{"formula": "BiSe2", "sg": "C2/m", "xc": "r2SCAN+rVV10", "elastic constant (C46) [GPa]": -3.7}
{"formula": "CaPtGa6", "sg": "P4/mmm", "xc": "DFT (r2SCAN)", "elastic constant (C11) [GPa]": 121, "elastic constant (C12) [GPa]": 42.8, "elastic constant (C13) [GPa]": 71.3, "elastic constant (C33) [GPa]": 122, "elastic constant (C44) [GPa]": 28.8, "elastic constant (C66) [GPa]": 23.1}
{"formula": "FeGe3Nb4", "sg": "I4/mcm", "xc": "DFT (r2SCAN)", "elastic constant (C11) [GPa]": 325, "elastic constant (C12) [GPa]": 133, "elastic constant (C13) [GPa]": 92.4, "elastic constant (C33) [GPa]": 350, "elastic constant (C44) [GPa]": 68.7, "elastic constant (C66) [GPa]": 121}
{"formula": "ZrCl4", "sg": "Pca21", "xc": "r2SCAN+rVV10", "elastic constant (C11) [GPa]": 39.6, "elastic constant (C12) [GPa]": 10.5, "elastic constant (C13) [GPa]": 4.2, "elastic constant (C22) [GPa]": 21.4, "elastic constant (C23) [GPa]": 5.4, "elastic constant (C33) [GPa]": 23.5}
{"formula": "ordered Sc3AsTe1.5Se0.5", "sg": "C2/m", "xc": "DFT (r2SCAN)", "elastic constant (C44) [GPa]": 72.1, "elastic constant (C55) [GPa]": 44.3, "elastic constant (C66) [GPa]": 38.6, "elastic constant (C15) [GPa]": 14.0, "elastic constant (C25) [GPa]": -8.6, "elastic constant (C35) [GPa]": -7.4}
{"formula": "C12H8Cu2N4S3", "sg": "P2/c", "xc": "r2SCAN+rVV10", "elastic constant (C11) [GPa]": 27.7, "elastic constant (C12) [GPa]": 6.7, "elastic constant (C13) [GPa]": 14.2, "elastic constant (C22) [GPa]": 38.0, "elastic constant (C23) [GPa]": 10.8, "elastic constant (C33) [GPa]": 18.1}
{"formula": "AsGa3Se3", "sg": "Cm", "xc": "r2SCAN+rVV10", "elastic constant (C44) [GPa]": 34.8, "elastic constant (C55) [GPa]": 24.8, "elastic constant (C66) [GPa]": 19.0, "elastic constant (C15) [GPa]": -1.7, "elastic constant (C25) [GPa]": 4.7, "elastic constant (C35) [GPa]": -12.4}
{"formula": "Au3Bi2Ga2", "sg": "C2/m", "xc": "DFT (r2SCAN)", "elastic constant (C11) [GPa]": 65.8, "elastic constant (C12) [GPa]": 47.8, "elastic constant (C13) [GPa]": 49.2, "elastic constant (C22) [GPa]": 121, "elastic constant (C23) [GPa]": 45.0, "elastic constant (C33) [GPa]": 89.3}